DFT results

* ordinary near-interfacial Si–Si bond in a SiO2-on-Si0.75Ge0.25(001) stack (Si0.75Ge0.25 strained to a∥ = a_Si), z = 1.4 Å into Si0.75Ge0.25, with z = 0 at interface 1, site surrounded by 1 O and 3 Si nearest neighbours: HISS (remark: one site in one model; one charge is only metastable; the same calculation in HSE06 missed its lab check) (+2/0) charge transition level above the VBM of Si0.75Ge0.25 -0.73 eV